DFT results

Formula & Space group & Theory & Bulk modulus [GPa] \\
\hline
Mn1 Re1 Ta2 & Fm$\bar{3}$m & r2SCAN & 271 \\